Formula  Space group  Case  Theory  Computed energy gap [eV]  measured
FeSi  Pm-3m  (110) surface, 13.5 Å film  r2SCAN  0.0  bulk FeSi (cubic, P213): band gap = 0.06 eV (approximate, below 100 K; gap closes at higher temperature)
NiPdCo4(11-20)  P-6m2  5.1 Å thick film  WC  0.0  -